DFT results

SOGGA predicts that Ra2VNbO6 in I4/mmm (remark: not the ground state) has a density of states N(E) averaged over approximately EF ± 0.4 eV of 0.327 states/eV per atom, a spin polarisation in the vicinity of the Fermi level of 64.46 % and a highest spin magnetic moment among all atomic sites of 1.509 μB.
HSE06 gives an In6P5As(100) slab in C2 (film thickness 6.3 Å) a calculated lowest direct band-gap energy E_dir of 1.150 eV.
HSEsol predicts that a (110)-oriented surface of nickel monoboride (NiB) in I4_1/amd (film thickness 4.1 Å) has a WF of 5.53 eV.
SOGGA gives a Zn-for-Ag substitution (Zn_Ag) in AgNi2AsO6 in R3 (1/4 substitution) (remark: doubtful: it includes the strain energy of another functional's geometry) an energy of substitution of -3.00 eV.
LDA predicts that a neutral Ga-site vacancy (V_Ga) in Ga3Al4P7 in R3 (28-atom host supercell) (remark: doubtful: the moment doesn't fit the electron count, so bands are partly filled on this k-mesh) has a net spin magnetic moment per cell of 2.778 μB and a highest spin magnetic moment among all atomic sites of 0.552 μB.
r2SCAN+D3(BJ) predicts that 1T-SiTe2 in P-3m1 has a unit-cell edge length a of 3.779 Å and a c-axis length of 6.744 Å.
r2SCAN+SOC gives MgZr2Al in P4/mmm a density of states N(E) averaged over approximately EF ± 0.4 eV of 0.730 states/eV per atom.
LDA predicts that a NiBi4(100) slab in P4/nbm (film thickness 13.0 Å) (remark: doubtful: it includes the strain energy of another functional's geometry) has an E_surf of 0.54 J m⁻².